According to DFT-PBEsol, CsCl-type RhAl (biaxial ε∥ = +2%, (110) plane) has a DOS within ~0.2 eV of EF of 0.341 states/eV per atom, an average vF of 4.994 10⁵ m/s, a strain energy per atom of 11.22 meV atom⁻¹ and an avg. in-plane stress (+ = tension) of 6.571 GPa.
According to hybrid DFT (HSE06), KAgO2 [Pmmm, #47] (biaxial ε∥ = -2%, (001) plane) has a theoretical Eg^dir of 2.963 eV, a hole effective mass (harmonic mean over directions) of 1.662 mₑ, a strain energy per atom of 6.076 meV atom⁻¹ and an avg. in-plane stress (+ = tension) of -2.966 GPa.